Relaxed structures from a DFT study of C at the Σ5 (001) twist grain boundary in fcc Ir

They can include metastable forms and reference structures, such as a clean host or a free molecule. Learned potentials proposed many of the starting structures, and made any amorphous part.

A periodic cell (CIr140), relaxed in r2SCAN with the first 20 atoms held:
141
Lattice="6.0794 6.0794 0 -6.0794 6.0794 0 -1.2228 -2.4329 27.4378" pbc="T T T"
Ir -0.001 0.001 0.864
Ir -0.001 6.08 0.864
Ir -1.23 2.445 1.172
Ir 1.23 3.635 1.172
Ir -2.444 4.85 1.172
Ir 3.635 4.849 1.172
Ir -3.634 7.31 1.171
Ir 2.445 7.31 1.171
Ir -1.23 8.524 1.172
Ir 1.23 9.714 1.172
Ir -1.815 -0.624 26.271
Ir -0.621 1.839 26.271
Ir -3.026 3.052 26.274
Ir 3.053 3.052 26.274
Ir -5.492 4.243 26.271
Ir 0.587 4.243 26.271
Ir -1.815 5.455 26.271
Ir -0.621 7.919 26.271
Ir -4.259 6.686 26.572
Ir 1.82 6.686 26.572
Ir 0.607 1.811 2.993
Ir -3.04 3.039 3.034
Ir 3.042 3.041 3.035
Ir -0.604 4.269 2.993
Ir -4.268 5.474 2.997
Ir 1.813 5.473 2.997
Ir -1.809 6.685 2.997
Ir 4.269 6.687 2.997
Ir 0.606 7.89 2.995
Ir -0.604 10.349 2.995
Ir 0.001 0.001 4.931
Ir -1.202 2.434 4.93
Ir 1.205 3.647 4.93
Ir -2.432 4.875 4.927
Ir 3.644 4.876 4.93
Ir 0.002 6.08 4.931
Ir -3.645 7.285 4.927
Ir 2.438 7.284 4.93
Ir -1.203 8.514 4.93
Ir 1.206 9.726 4.93
Ir -3.037 3.038 6.848
Ir 3.041 3.042 6.848
Ir -4.26 5.458 6.843
Ir 1.821 5.458 6.849
Ir -1.817 6.702 6.842
Ir 4.261 6.702 6.848
Ir 0.625 7.899 6.846
Ir -0.622 10.34 6.846
Ir 0.624 1.825 6.85
Ir -0.62 4.255 6.851
Ir 0.001 -0.003 8.769
Ir -1.203 2.434 8.775
Ir 1.207 3.645 8.776
Ir -2.426 4.885 8.755
Ir 3.646 4.878 8.776
Ir 0.002 6.083 8.769
Ir -3.65 7.275 8.755
Ir 2.437 7.281 8.776
Ir -1.216 8.517 8.751
Ir 1.219 9.722 8.75
Ir 3.042 3.018 10.645
Ir -3.038 3.062 10.645
Ir -1.798 0.607 10.696
Ir 0.609 1.806 10.712
Ir -0.605 4.274 10.712
Ir -4.267 5.477 10.7
Ir 1.801 5.474 10.695
Ir -1.81 6.683 10.7
Ir 0.589 7.902 10.68
Ir -0.586 10.34 10.68
Ir -1.223 2.458 12.544
Ir 1.228 3.623 12.543
Ir -4.856 3.659 12.537
Ir 3.658 4.708 12.519
Ir -2.445 4.853 12.541
Ir -3.63 7.306 12.542
Ir 2.424 7.453 12.518
Ir -1.217 8.503 12.537
Ir 0.041 0.018 12.836
Ir -0.036 6.059 12.836
C 3.037 6.08 13.721
Ir 3.015 3.005 14.608
Ir -3.027 3.076 14.608
Ir -0.591 1.812 14.899
Ir -5.467 4.259 14.903
Ir 0.575 4.266 14.896
Ir -1.819 5.485 14.897
Ir 4.408 5.46 14.921
Ir -4.273 6.675 14.895
Ir 1.661 6.699 14.917
Ir -0.627 7.897 14.904
Ir -2.439 1.237 16.746
Ir 1.23 2.431 16.729
Ir -1.239 3.647 16.725
Ir 2.425 4.841 16.746
Ir -3.652 4.854 16.742
Ir -2.442 7.303 16.742
Ir 0.017 0 16.798
Ir -0.026 6.081 16.797
Ir 1.211 8.528 16.762
Ir -1.222 9.708 16.76
Ir -1.843 -0.604 18.665
Ir -0.611 1.833 18.664
Ir -3.049 3.039 18.665
Ir 3.036 3.039 18.665
Ir 0.601 4.245 18.664
Ir -5.481 4.258 18.692
Ir -1.85 5.469 18.685
Ir -4.241 6.69 18.692
Ir 1.832 6.682 18.672
Ir -0.609 7.898 18.691
Ir -0.006 -0.007 20.601
Ir -2.431 1.226 20.593
Ir -4.873 2.422 20.596
Ir 1.201 2.423 20.591
Ir -1.219 3.654 20.584
Ir -3.652 4.861 20.599
Ir 2.427 4.862 20.593
Ir -0.001 6.071 20.601
Ir -2.431 7.306 20.599
Ir -1.225 9.734 20.589
Ir -1.827 -0.597 22.512
Ir -0.617 1.814 22.513
Ir -3.054 3.042 22.508
Ir 3.023 3.043 22.508
Ir -5.465 4.252 22.513
Ir 0.616 4.251 22.512
Ir -1.826 5.481 22.515
Ir -4.26 6.689 22.519
Ir 1.82 6.686 22.517
Ir -0.615 7.892 22.513
Ir -2.449 1.215 24.447
Ir -4.864 2.422 24.447
Ir 1.214 2.42 24.448
Ir -1.22 3.647 24.407
Ir -3.651 4.873 24.444
Ir 2.428 4.873 24.444
Ir -2.451 7.294 24.447
Ir -1.222 9.724 24.406
Ir 0.007 0 24.45
Ir 0.009 6.082 24.451

A slab (CIr140), relaxed in r2SCAN with the first 20 atoms held:
141
Lattice="6.0794 6.0794 0 -6.0794 6.0794 0 0 0 38.07" pbc="T T F"
Ir -0.622 1.843 17.868
Ir -3.026 3.053 17.868
Ir 3.053 3.053 17.868
Ir 0.588 4.247 17.868
Ir -1.816 5.457 17.868
Ir 4.263 5.458 17.868
Ir -0.622 7.922 17.868
Ir 0.588 10.327 17.868
Ir -4.258 6.689 18.172
Ir 1.821 6.69 18.172
Ir -1.219 3.65 19.899
Ir -1.219 9.73 19.899
Ir 0.013 1.208 20.204
Ir 2.418 2.418 20.204
Ir -4.856 4.882 20.204
Ir 1.223 4.883 20.204
Ir -2.451 6.092 20.204
Ir 3.628 6.093 20.204
Ir 0.013 7.287 20.204
Ir 2.418 8.497 20.204
Ir -0.611 1.827 6.495
Ir -3.043 3.043 6.495
Ir 3.036 3.043 6.495
Ir 0.604 4.257 6.495
Ir -1.828 5.473 6.495
Ir 4.252 5.473 6.495
Ir -4.259 6.69 6.493
Ir 1.82 6.69 6.493
Ir -0.611 7.906 6.495
Ir 0.604 10.336 6.495
Ir -0.003 0.004 8.309
Ir 1.214 2.434 8.31
Ir -1.219 3.65 8.308
Ir -3.653 4.866 8.31
Ir 2.426 4.866 8.31
Ir -0.003 6.084 8.309
Ir -2.436 7.296 8.309
Ir 3.644 7.296 8.31
Ir 1.214 8.513 8.31
Ir -1.219 9.729 8.308
Ir -0.611 1.826 10.249
Ir 3.036 3.041 10.249
Ir 0.604 4.258 10.249
Ir -1.827 5.474 10.249
Ir 4.252 5.474 10.249
Ir -0.612 7.905 10.249
Ir 3.036 9.121 10.249
Ir 0.604 10.338 10.249
Ir -4.259 6.69 10.255
Ir 1.82 6.69 10.255
Ir 1.206 2.433 12.179
Ir -1.219 3.65 12.172
Ir -3.644 4.867 12.179
Ir 2.435 4.867 12.179
Ir -0.002 6.075 12.179
Ir -2.437 7.305 12.179
Ir 3.643 7.305 12.179
Ir 1.206 8.512 12.179
Ir -1.219 9.73 12.172
Ir -0.002 12.154 12.179
Ir -0.613 1.816 14.096
Ir 3.025 3.045 14.095
Ir 0.615 4.255 14.095
Ir -1.825 5.484 14.096
Ir 4.254 5.484 14.096
Ir -4.259 6.69 14.1
Ir 1.82 6.69 14.1
Ir -0.613 7.896 14.096
Ir 3.025 9.125 14.095
Ir 0.616 10.334 14.095
Ir 1.214 2.424 16.035
Ir -1.219 3.65 15.995
Ir -3.652 4.876 16.035
Ir 2.427 4.876 16.035
Ir -6.072 6.083 16.036
Ir 0.008 6.083 16.036
Ir -2.447 7.296 16.036
Ir 3.633 7.297 16.036
Ir 1.214 8.503 16.035
Ir -1.22 9.729 15.995
Ir -1.825 1.839 22.037
Ir 0.594 3.042 22.035
Ir -3.032 4.258 22.035
Ir 3.046 4.259 22.035
Ir -0.612 5.462 22.035
Ir -1.826 7.918 22.037
Ir 0.595 9.123 22.036
Ir -0.613 11.542 22.035
Ir -4.259 6.689 22.077
Ir 1.821 6.689 22.076
Ir -0.013 1.218 23.973
Ir 2.426 2.446 23.975
Ir -1.22 3.652 23.97
Ir 1.215 4.856 23.98
Ir -2.426 6.085 23.976
Ir 3.657 6.084 23.974
Ir -0.014 7.294 23.975
Ir 2.425 8.522 23.972
Ir -1.218 9.729 23.971
Ir 1.215 10.936 23.979
Ir 0.604 3.032 25.893
Ir -3.039 4.267 25.893
Ir 3.035 4.267 25.888
Ir -0.602 5.471 25.889
Ir -4.26 6.688 25.897
Ir 1.819 6.694 25.902
Ir -1.834 7.907 25.889
Ir 4.245 7.908 25.893
Ir 0.605 9.116 25.888
Ir -0.607 11.551 25.894
Ir -0.001 1.227 27.82
Ir 2.431 2.437 27.826
Ir -1.228 3.652 27.814
Ir 1.212 4.866 27.825
Ir -2.436 6.083 27.827
Ir 3.653 6.08 27.819
Ir -0.006 7.298 27.827
Ir 2.426 8.505 27.82
Ir -1.218 9.728 27.821
Ir 1.212 10.946 27.826
Ir 3.03 4.271 29.747
Ir -0.606 5.46 29.748
Ir -4.273 6.683 29.75
Ir -1.825 7.906 29.696
Ir 0.618 9.131 29.747
Ir -1.826 1.826 29.762
Ir 0.612 3.037 29.762
Ir -3.035 4.265 29.762
Ir 5.459 5.466 29.762
Ir 1.812 6.698 29.764
Ir -0.005 1.214 31.573
Ir -1.215 3.649 31.574
Ir -4.866 4.867 31.572
Ir 1.213 4.866 31.572
Ir 3.639 6.084 31.573
Ir 2.43 8.518 31.573
Ir 2.398 2.444 31.658
Ir -2.446 6.05 31.661
Ir 0.026 7.288 31.658
Ir -1.208 9.763 31.662
C -1.827 7.908 32.208

A slab (Ir139), relaxed in r2SCAN with the first 20 atoms held:
139
Lattice="6.0794 6.0794 0 -6.0794 6.0794 0 0 0 38.07" pbc="T T F"
Ir -0.622 1.843 17.868
Ir -3.026 3.053 17.868
Ir 3.053 3.053 17.868
Ir 0.588 4.247 17.868
Ir -1.816 5.458 17.868
Ir 4.263 5.458 17.868
Ir -0.622 7.922 17.868
Ir 0.588 10.327 17.868
Ir -4.259 6.69 18.172
Ir 1.821 6.69 18.172
Ir -1.219 3.65 19.899
Ir -1.219 9.73 19.899
Ir 0.013 1.208 20.204
Ir 2.418 2.418 20.204
Ir -4.856 4.883 20.204
Ir 1.224 4.883 20.204
Ir -2.451 6.093 20.204
Ir 3.628 6.093 20.204
Ir 0.013 7.287 20.204
Ir 2.418 8.497 20.204
Ir -0.611 1.827 6.495
Ir -3.043 3.043 6.495
Ir 3.037 3.044 6.495
Ir 0.605 4.257 6.495
Ir -1.827 5.474 6.495
Ir 4.252 5.474 6.495
Ir -4.259 6.69 6.494
Ir 1.821 6.69 6.494
Ir -0.611 7.907 6.495
Ir 0.605 10.336 6.495
Ir -0.003 0.005 8.31
Ir 1.215 2.434 8.311
Ir -1.219 3.65 8.308
Ir -3.653 4.867 8.311
Ir 2.427 4.867 8.311
Ir -0.003 6.084 8.31
Ir -2.435 7.296 8.31
Ir 3.644 7.296 8.31
Ir 1.215 8.514 8.311
Ir -1.219 9.73 8.308
Ir -0.611 1.826 10.25
Ir -3.043 3.042 10.249
Ir 3.037 3.042 10.249
Ir 0.605 4.259 10.249
Ir -1.827 5.475 10.25
Ir 4.253 5.475 10.25
Ir -0.611 7.905 10.25
Ir 0.605 10.338 10.249
Ir -4.259 6.69 10.255
Ir 1.821 6.69 10.255
Ir 1.206 2.433 12.179
Ir -1.219 3.65 12.172
Ir -3.644 4.867 12.18
Ir 2.435 4.867 12.179
Ir -0.002 6.075 12.18
Ir -2.436 7.305 12.179
Ir 3.643 7.305 12.18
Ir 1.206 8.513 12.18
Ir -1.219 9.73 12.172
Ir -0.002 12.154 12.18
Ir -0.613 1.817 14.096
Ir 3.026 3.046 14.095
Ir 0.616 4.255 14.095
Ir -1.825 5.484 14.096
Ir 4.255 5.484 14.096
Ir -4.259 6.69 14.1
Ir 1.821 6.69 14.101
Ir -0.613 7.896 14.096
Ir 3.026 9.125 14.096
Ir 0.616 10.335 14.096
Ir 1.214 2.424 16.035
Ir -1.219 3.65 15.995
Ir -3.652 4.877 16.035
Ir 2.428 4.876 16.035
Ir -6.072 6.083 16.036
Ir 0.008 6.083 16.036
Ir -2.446 7.297 16.036
Ir 3.633 7.297 16.036
Ir 1.214 8.504 16.035
Ir -1.219 9.73 15.995
Ir -1.824 1.837 22.037
Ir 0.593 3.043 22.03
Ir -3.033 4.258 22.038
Ir 3.044 4.259 22.037
Ir -0.613 5.463 22.036
Ir -1.827 7.918 22.037
Ir 0.594 9.122 22.032
Ir -0.615 11.54 22.036
Ir -4.259 6.69 22.076
Ir 1.822 6.692 22.077
Ir -0.014 1.211 23.975
Ir 2.422 2.446 23.975
Ir -1.215 3.649 23.971
Ir 1.215 4.859 23.975
Ir -2.424 6.085 23.973
Ir 3.654 6.085 23.978
Ir -0.014 7.298 23.975
Ir 2.43 8.524 23.974
Ir -1.223 9.729 23.97
Ir 1.214 10.932 23.975
Ir -1.822 1.826 25.896
Ir 0.603 3.035 25.89
Ir -3.04 4.267 25.889
Ir 3.025 4.268 25.895
Ir -0.605 5.476 25.89
Ir -4.258 6.687 25.897
Ir 1.823 6.704 25.904
Ir -1.837 7.905 25.89
Ir 0.603 9.114 25.891
Ir -0.607 11.538 25.896
Ir -0.002 1.219 27.814
Ir -1.218 3.659 27.815
Ir -4.858 4.865 27.82
Ir 1.21 4.866 27.814
Ir -2.435 6.082 27.841
Ir 3.644 6.082 27.829
Ir -0.014 7.3 27.822
Ir -3.652 8.505 27.821
Ir 2.428 8.516 27.815
Ir -1.219 9.728 27.809
Ir -1.823 1.832 29.731
Ir 0.604 3.044 29.735
Ir 3.034 4.251 29.731
Ir 5.471 5.471 29.729
Ir 1.815 6.694 29.731
Ir 0.604 9.124 29.737
Ir -3.027 4.301 29.789
Ir -0.657 5.49 29.789
Ir -4.217 6.673 29.791
Ir -1.842 7.861 29.79
Ir 0.02 1.199 31.549
Ir 1.19 4.886 31.549
Ir 3.643 6.082 31.544
Ir 2.448 8.536 31.549
Ir 2.416 2.485 31.552
Ir -1.207 3.6 31.553
Ir 0.049 7.311 31.552
Ir -1.24 9.707 31.55
Ir 1.16 10.934 31.552

A slab (CIr140), relaxed in r2SCAN with the first 20 atoms held:
141
Lattice="6.0794 6.0794 0 -6.0794 6.0794 0 0 0 38.07" pbc="T T F"
Ir -0.622 1.843 17.868
Ir -3.026 3.053 17.868
Ir 3.053 3.053 17.868
Ir 0.588 4.247 17.868
Ir -1.816 5.457 17.868
Ir 4.263 5.458 17.868
Ir -0.622 7.922 17.868
Ir 0.588 10.327 17.868
Ir -4.258 6.689 18.172
Ir 1.821 6.69 18.172
Ir -1.219 3.65 19.899
Ir -1.219 9.73 19.899
Ir 0.013 1.208 20.204
Ir 2.418 2.418 20.204
Ir -4.856 4.882 20.204
Ir 1.223 4.883 20.204
Ir -2.451 6.092 20.204
Ir 3.628 6.093 20.204
Ir 0.013 7.287 20.204
Ir 2.418 8.497 20.204
Ir -0.61 1.827 6.494
Ir -3.042 3.043 6.494
Ir 3.037 3.043 6.494
Ir 0.605 4.257 6.494
Ir -1.827 5.473 6.494
Ir 4.253 5.473 6.494
Ir -4.258 6.69 6.492
Ir 1.821 6.69 6.492
Ir -0.61 7.906 6.494
Ir 0.605 10.336 6.494
Ir -0.002 0.004 8.309
Ir 1.215 2.434 8.309
Ir -1.219 3.65 8.307
Ir -3.652 4.866 8.31
Ir 2.427 4.866 8.309
Ir -0.002 6.084 8.309
Ir -2.435 7.296 8.309
Ir 3.645 7.296 8.309
Ir 1.215 8.513 8.31
Ir -1.219 9.729 8.307
Ir -0.611 1.826 10.249
Ir -3.042 3.042 10.248
Ir 3.037 3.042 10.248
Ir 0.605 4.259 10.248
Ir -1.827 5.474 10.249
Ir 4.253 5.474 10.249
Ir -0.611 7.905 10.249
Ir 0.605 10.338 10.248
Ir -4.258 6.69 10.254
Ir 1.821 6.69 10.254
Ir 1.206 2.433 12.179
Ir -1.219 3.65 12.171
Ir -3.644 4.867 12.179
Ir 2.436 4.867 12.179
Ir -0.001 6.075 12.179
Ir -2.436 7.305 12.179
Ir 3.643 7.305 12.179
Ir 1.206 8.512 12.179
Ir -1.219 9.729 12.171
Ir -0.001 12.154 12.179
Ir -0.613 1.816 14.096
Ir 3.026 3.045 14.095
Ir 0.616 4.255 14.095
Ir -1.825 5.484 14.095
Ir 4.255 5.484 14.096
Ir -4.259 6.69 14.1
Ir 1.821 6.69 14.1
Ir -0.613 7.896 14.095
Ir 3.026 9.125 14.095
Ir 0.616 10.334 14.095
Ir 1.214 2.424 16.035
Ir -1.219 3.65 15.995
Ir -3.652 4.876 16.035
Ir 2.427 4.877 16.035
Ir -6.071 6.083 16.035
Ir 0.008 6.083 16.036
Ir -2.446 7.297 16.036
Ir 3.633 7.297 16.035
Ir 1.214 8.503 16.035
Ir -1.219 9.73 15.995
Ir -1.825 1.838 22.034
Ir 0.596 3.041 22.037
Ir -3.033 4.257 22.037
Ir 3.045 4.26 22.037
Ir -0.613 5.462 22.034
Ir -1.825 7.918 22.034
Ir 0.595 9.123 22.037
Ir -0.613 11.542 22.034
Ir -4.257 6.69 22.077
Ir 1.819 6.691 22.077
Ir -0.012 1.215 23.977
Ir 2.427 2.444 23.976
Ir -1.218 3.647 23.97
Ir 1.214 4.857 23.976
Ir -2.423 6.081 23.978
Ir 3.653 6.086 23.977
Ir -0.015 7.299 23.978
Ir 2.426 8.524 23.975
Ir -1.22 9.733 23.97
Ir 1.215 10.936 23.975
Ir 0.605 3.035 25.892
Ir -3.034 4.259 25.894
Ir 3.037 4.266 25.891
Ir -0.603 5.472 25.89
Ir 5.475 5.48 25.893
Ir -4.254 6.691 25.899
Ir 1.816 6.689 25.899
Ir -1.835 7.908 25.89
Ir 4.246 7.9 25.894
Ir 0.596 9.121 25.894
Ir 0.003 1.221 27.828
Ir 2.429 2.438 27.829
Ir -1.211 3.651 27.824
Ir 1.213 4.863 27.829
Ir -2.442 6.087 27.813
Ir 3.639 6.08 27.828
Ir 0.004 7.293 27.813
Ir 2.43 8.521 27.81
Ir -1.227 9.73 27.824
Ir 1.212 10.939 27.811
Ir -3.033 4.258 29.741
Ir 5.472 5.478 29.745
Ir 4.249 7.903 29.745
Ir 0.596 9.122 29.741
Ir 0.609 3.046 29.777
Ir 3.033 4.255 29.777
Ir -0.603 5.474 29.762
Ir -4.246 6.698 29.757
Ir 1.808 6.682 29.757
Ir -1.835 7.906 29.762
Ir -0.024 1.196 31.57
Ir -1.252 3.629 31.574
Ir -4.862 4.861 31.561
Ir -2.433 6.053 31.577
Ir 3.665 6.105 31.57
Ir -0.006 7.327 31.577
Ir 2.424 8.519 31.561
Ir -1.186 9.751 31.574
Ir 1.154 4.988 31.731
Ir -3.591 8.392 31.731
C 1.818 3.649 32.791
